Computed values

r²SCAN predicts that Cs2SnO3 (Cmcm) has a magnetic moment per atom of 0.00 μ_B/atom. r²SCAN predicts that KVTeO6 (C2) has a magnetic moment per atom of 0.00 μ_B/atom.